First-principles data

formula, symmetry, case, method, remark, net spin magnetization integrated over the cell [μ_B], largest local spin magnetic moment μ_spin [μ_B]
Cu2CoSnS4, I-42m, "Pb substituting for Cu, 1 in 8", PBEsol, doubtful, 0.003, 1.709